Calculated properties

crystal	symmetry	functional	volume [Å³ per atom]
AlLaRu$_{2}$Ge$_{2}$	P4mm	GGA-PBEsol	19.1